First-principles data

YScO2S (space group P3m1), temperature: 300 / Boltzmann equation in PET-MAD, on a structure that the potential relaxed and DFT didn't / mean lattice thermal conductivity at 300 K by the Boltzmann equation in a learned potential 8.39 W/(m K) / lattice thermal conductivity in its best direction at 300 K by the Boltzmann equation in a learned potential 9.24 W/(m K) / lattice thermal conductivity in its worst direction at 300 K by the Boltzmann equation in a learned potential 6.71 W/(m K) / ratio of the best direction's lattice thermal conductivity to the worst's at 300 K by the Boltzmann equation in a learned potential 1.38 / mean lattice thermal conductivity with one isotope of each element at 300 K by the Boltzmann equation in a learned potential 8.43 W/(m K) / mean width of the phonons, as a share of their frequency, at 300 K by the Boltzmann equation in a learned potential 1.92 %
CuZn2GaS4 (space group No. 82), temperature: 300 / Boltzmann equation in PET-MAD, on a structure that the potential relaxed and DFT didn't / mean lattice thermal conductivity at 300 K by the Boltzmann equation in a learned potential 10.73 W/(m K) / lattice thermal conductivity in its best direction at 300 K by the Boltzmann equation in a learned potential 10.96 W/(m K) / lattice thermal conductivity in its worst direction at 300 K by the Boltzmann equation in a learned potential 10.28 W/(m K) / ratio of the best direction's lattice thermal conductivity to the worst's at 300 K by the Boltzmann equation in a learned potential 1.07 / mean lattice thermal conductivity with one isotope of each element at 300 K by the Boltzmann equation in a learned potential 10.88 W/(m K) / mean width of the phonons, as a share of their frequency, at 300 K by the Boltzmann equation in a learned potential 2.34 %
KNaTa2O4 (space group No. 164), temperature: 300 / Boltzmann equation in PET-MAD, on a structure that the potential relaxed and DFT didn't / mean lattice thermal conductivity at 300 K by the Boltzmann equation in a learned potential 33.68 W/(m K) / lattice thermal conductivity in its best direction at 300 K by the Boltzmann equation in a learned potential 47.36 W/(m K) / lattice thermal conductivity in its worst direction at 300 K by the Boltzmann equation in a learned potential 6.33 W/(m K) / ratio of the best direction's lattice thermal conductivity to the worst's at 300 K by the Boltzmann equation in a learned potential 7.48 / mean lattice thermal conductivity with one isotope of each element at 300 K by the Boltzmann equation in a learned potential 34.05 W/(m K) / mean width of the phonons, as a share of their frequency, at 300 K by the Boltzmann equation in a learned potential 0.74 %
MnSiF6 (space group R-3), temperature: 300 / Boltzmann equation in PET-OMat, on a structure that the potential relaxed and DFT didn't / mean lattice thermal conductivity at 300 K by the Boltzmann equation in a learned potential 2.51 W/(m K) / lattice thermal conductivity in its best direction at 300 K by the Boltzmann equation in a learned potential 2.95 W/(m K) / lattice thermal conductivity in its worst direction at 300 K by the Boltzmann equation in a learned potential 2.30 W/(m K) / ratio of the best direction's lattice thermal conductivity to the worst's at 300 K by the Boltzmann equation in a learned potential 1.28 / mean lattice thermal conductivity with one isotope of each element at 300 K by the Boltzmann equation in a learned potential 2.52 W/(m K) / mean width of the phonons, as a share of their frequency, at 300 K by the Boltzmann equation in a learned potential 3.07 %
AlMoO3 (space group No. 194), temperature: 300 / Boltzmann equation in PET-OMat, on a structure that the potential relaxed and DFT didn't / mean lattice thermal conductivity at 300 K by the Boltzmann equation in a learned potential 53.59 W/(m K) / lattice thermal conductivity in its best direction at 300 K by the Boltzmann equation in a learned potential 66.44 W/(m K) / lattice thermal conductivity in its worst direction at 300 K by the Boltzmann equation in a learned potential 27.88 W/(m K) / ratio of the best direction's lattice thermal conductivity to the worst's at 300 K by the Boltzmann equation in a learned potential 2.38 / mean lattice thermal conductivity with one isotope of each element at 300 K by the Boltzmann equation in a learned potential 58.01 W/(m K) / mean width of the phonons, as a share of their frequency, at 300 K by the Boltzmann equation in a learned potential 0.46 %
Al2TeO6 (space group No. 136), temperature: 300 / Boltzmann equation in PET-MAD, on a structure that the potential relaxed and DFT didn't / mean lattice thermal conductivity at 300 K by the Boltzmann equation in a learned potential 30.81 W/(m K) / lattice thermal conductivity in its best direction at 300 K by the Boltzmann equation in a learned potential 35.21 W/(m K) / lattice thermal conductivity in its worst direction at 300 K by the Boltzmann equation in a learned potential 28.61 W/(m K) / ratio of the best direction's lattice thermal conductivity to the worst's at 300 K by the Boltzmann equation in a learned potential 1.23 / mean lattice thermal conductivity with one isotope of each element at 300 K by the Boltzmann equation in a learned potential 31.84 W/(m K) / mean width of the phonons, as a share of their frequency, at 300 K by the Boltzmann equation in a learned potential 0.64 %
LaZnAsO (space group P4/nmm), temperature: 300 / Boltzmann equation in PET-MAD, on a structure that the potential relaxed and DFT didn't / mean lattice thermal conductivity at 300 K by the Boltzmann equation in a learned potential 5.85 W/(m K) / lattice thermal conductivity in its best direction at 300 K by the Boltzmann equation in a learned potential 7.55 W/(m K) / lattice thermal conductivity in its worst direction at 300 K by the Boltzmann equation in a learned potential 2.46 W/(m K) / ratio of the best direction's lattice thermal conductivity to the worst's at 300 K by the Boltzmann equation in a learned potential 3.06 / mean lattice thermal conductivity with one isotope of each element at 300 K by the Boltzmann equation in a learned potential 5.89 W/(m K) / mean width of the phonons, as a share of their frequency, at 300 K by the Boltzmann equation in a learned potential 2.15 %
Be2B2O5 (space group Cmc21), temperature: 300 / Boltzmann equation in PET-MAD, on a structure that the potential relaxed and DFT didn't / mean lattice thermal conductivity at 300 K by the Boltzmann equation in a learned potential 62.65 W/(m K) / lattice thermal conductivity in its best direction at 300 K by the Boltzmann equation in a learned potential 80.71 W/(m K) / lattice thermal conductivity in its worst direction at 300 K by the Boltzmann equation in a learned potential 47.83 W/(m K) / ratio of the best direction's lattice thermal conductivity to the worst's at 300 K by the Boltzmann equation in a learned potential 1.69 / mean lattice thermal conductivity with one isotope of each element at 300 K by the Boltzmann equation in a learned potential 63.47 W/(m K) / mean width of the phonons, as a share of their frequency, at 300 K by the Boltzmann equation in a learned potential 0.44 %
NaCdIn3P4 (space group No. 160), temperature: 300 / Boltzmann equation in PET-MAD, on a structure that the potential relaxed and DFT didn't / mean lattice thermal conductivity at 300 K by the Boltzmann equation in a learned potential 1.68 W/(m K) / lattice thermal conductivity in its best direction at 300 K by the Boltzmann equation in a learned potential 2.28 W/(m K) / lattice thermal conductivity in its worst direction at 300 K by the Boltzmann equation in a learned potential 0.49 W/(m K) / ratio of the best direction's lattice thermal conductivity to the worst's at 300 K by the Boltzmann equation in a learned potential 4.63 / mean lattice thermal conductivity with one isotope of each element at 300 K by the Boltzmann equation in a learned potential 1.69 W/(m K) / mean width of the phonons, as a share of their frequency, at 300 K by the Boltzmann equation in a learned potential 4.06 %
SrW6Br6Cl8 (space group No. 148), temperature: 300 / Boltzmann equation in PET-OMat, on a structure that the potential relaxed and DFT didn't / mean lattice thermal conductivity at 300 K by the Boltzmann equation in a learned potential 0.42 W/(m K) / lattice thermal conductivity in its best direction at 300 K by the Boltzmann equation in a learned potential 0.43 W/(m K) / lattice thermal conductivity in its worst direction at 300 K by the Boltzmann equation in a learned potential 0.42 W/(m K) / ratio of the best direction's lattice thermal conductivity to the worst's at 300 K by the Boltzmann equation in a learned potential 1.03 / mean lattice thermal conductivity with one isotope of each element at 300 K by the Boltzmann equation in a learned potential 0.42 W/(m K) / mean width of the phonons, as a share of their frequency, at 300 K by the Boltzmann equation in a learned potential 4.12 %
Ag2Ni2Mn3FePd2(PO4)6 (space group No. 5), temperature: 300 / Boltzmann equation in PET-OMat, on a structure that the potential relaxed and DFT didn't (remark: without scattering by spins) / mean lattice thermal conductivity at 300 K by the Boltzmann equation in a learned potential 1.11 W/(m K) / lattice thermal conductivity in its best direction at 300 K by the Boltzmann equation in a learned potential 1.28 W/(m K) / lattice thermal conductivity in its worst direction at 300 K by the Boltzmann equation in a learned potential 0.95 W/(m K) / ratio of the best direction's lattice thermal conductivity to the worst's at 300 K by the Boltzmann equation in a learned potential 1.35 / mean lattice thermal conductivity with one isotope of each element at 300 K by the Boltzmann equation in a learned potential 1.11 W/(m K) / lattice thermal conductivity along a at 300 K by the Boltzmann equation in a learned potential 1.25 W/(m K)
LuCuSe2 (space group No. 156), temperature: 300 / Boltzmann equation in PET-MAD, on a structure that the potential relaxed and DFT didn't / mean lattice thermal conductivity at 300 K by the Boltzmann equation in a learned potential 3.56 W/(m K) / lattice thermal conductivity in its best direction at 300 K by the Boltzmann equation in a learned potential 3.98 W/(m K) / lattice thermal conductivity in its worst direction at 300 K by the Boltzmann equation in a learned potential 2.70 W/(m K) / ratio of the best direction's lattice thermal conductivity to the worst's at 300 K by the Boltzmann equation in a learned potential 1.47 / mean lattice thermal conductivity with one isotope of each element at 300 K by the Boltzmann equation in a learned potential 3.57 W/(m K) / mean width of the phonons, as a share of their frequency, at 300 K by the Boltzmann equation in a learned potential 3.24 %
ZnBeTe2 (space group P-4m2), temperature: 300 / Boltzmann equation in PET-MAD, on a structure that the potential relaxed and DFT didn't / mean lattice thermal conductivity at 300 K by the Boltzmann equation in a learned potential 20.23 W/(m K) / lattice thermal conductivity in its best direction at 300 K by the Boltzmann equation in a learned potential 22.35 W/(m K) / lattice thermal conductivity in its worst direction at 300 K by the Boltzmann equation in a learned potential 15.98 W/(m K) / ratio of the best direction's lattice thermal conductivity to the worst's at 300 K by the Boltzmann equation in a learned potential 1.40 / mean lattice thermal conductivity with one isotope of each element at 300 K by the Boltzmann equation in a learned potential 21.79 W/(m K) / mean width of the phonons, as a share of their frequency, at 300 K by the Boltzmann equation in a learned potential 0.70 %
Zn2PdO3 (space group P42/mmc), temperature: 300 / Boltzmann equation in PET-MAD, on a structure that the potential relaxed and DFT didn't / mean lattice thermal conductivity at 300 K by the Boltzmann equation in a learned potential 28.49 W/(m K) / lattice thermal conductivity in its best direction at 300 K by the Boltzmann equation in a learned potential 33.60 W/(m K) / lattice thermal conductivity in its worst direction at 300 K by the Boltzmann equation in a learned potential 18.27 W/(m K) / ratio of the best direction's lattice thermal conductivity to the worst's at 300 K by the Boltzmann equation in a learned potential 1.84 / mean lattice thermal conductivity with one isotope of each element at 300 K by the Boltzmann equation in a learned potential 30.98 W/(m K) / mean width of the phonons, as a share of their frequency, at 300 K by the Boltzmann equation in a learned potential 0.62 %
K3Sc2As3O12 (space group No. 230), temperature: 300 / Boltzmann equation in PET-MAD, on a structure that the potential relaxed and DFT didn't / mean lattice thermal conductivity at 300 K by the Boltzmann equation in a learned potential 4.60 W/(m K) / lattice thermal conductivity in its best direction at 300 K by the Boltzmann equation in a learned potential 4.60 W/(m K) / lattice thermal conductivity in its worst direction at 300 K by the Boltzmann equation in a learned potential 4.60 W/(m K) / ratio of the best direction's lattice thermal conductivity to the worst's at 300 K by the Boltzmann equation in a learned potential 1.00 / mean lattice thermal conductivity with one isotope of each element at 300 K by the Boltzmann equation in a learned potential 4.61 W/(m K) / mean width of the phonons, as a share of their frequency, at 300 K by the Boltzmann equation in a learned potential 1.43 %
CaSn4Te5 (space group I4/m), temperature: 300 / Boltzmann equation in PET-MAD, on a structure that the potential relaxed and DFT didn't / mean lattice thermal conductivity at 300 K by the Boltzmann equation in a learned potential 1.46 W/(m K) / lattice thermal conductivity in its best direction at 300 K by the Boltzmann equation in a learned potential 1.91 W/(m K) / lattice thermal conductivity in its worst direction at 300 K by the Boltzmann equation in a learned potential 1.24 W/(m K) / ratio of the best direction's lattice thermal conductivity to the worst's at 300 K by the Boltzmann equation in a learned potential 1.54 / mean lattice thermal conductivity with one isotope of each element at 300 K by the Boltzmann equation in a learned potential 1.47 W/(m K) / mean width of the phonons, as a share of their frequency, at 300 K by the Boltzmann equation in a learned potential 7.06 %